Simulation summary

We ran r2SCAN+D3(BJ)-ATM on GeSi$_{2}$C$_{2}$Sn (11-20) (P3m1, no. 156) (5.3 Å thick film) and found that its calculated energy gap is 0.16 eV. We ran DFT (PBEsol) on the (100) surface of YCuAs2 (P4/nmm) (5.8 Å film) and found that its surface energy σ is 1.37 J/m².